## bare TiN(100), reaction [C2H5S2]* + MoCl5 → Cl* + [C2H5S2]MoCl4* at a full inhibitor layer of 1,2-ethanedithiol (bound by ethanedithiol → C2H5S2* + ½ H2; 3.4 per nm²), less one molecule per cell,, 1.78 nm² cell
optB88-vdW//r²SCAN+rVV10 results
remark: not checked against measurements; in the adsorbed product the ligand only bridges to the surface; other bonds change too; the reference layer relaxed to a lower form
energy change of reaction from isolated reactants to adsorbed products: -3.66 eV